1. single Rh_Ir defect on a site 2.2 Å under the stepped (211) surface of Ir: rev-vdW-DF2 height of Rh above the clean surface's top atoms -2.27 Å, displacement of Rh from the lattice site 0.02 Å, distance from Rh to the nearest Ir 2.64 Å, Bader charge of Rh 0.14 e, largest displacement of a host atom 0.02 Å
2. Rh substituting for one Cu atom in the first layer of the Cu(110) surface: rev-vdW-DF2 height of Rh above the clean surface's top atoms 0.06 Å, displacement of Rh from the lattice site 0.06 Å, distance from Rh to the nearest Cu 2.53 Å, Bader charge of Rh -0.32 e, largest displacement of a host atom 0.04 Å